## Mg2RuH6 (Fm-3m)
HSE06 results
calculated smallest direct gap: 4.53 eV
calculated E_g (with SOC): 4.47 eV

## ordered Mg0.25Cd0.75S (Pm-3m)
r2SCAN+rVV10 results
magnetic moment: 0.00 Bohr magnetons per atom

## Rb2ZnSiTe4 (I-42m)
r2SCAN results
formation energy: -0.75 eV per atom

## Mo2C (Pnnm), (110) surface
r2SCAN results
surface energy: 2.88 J/m²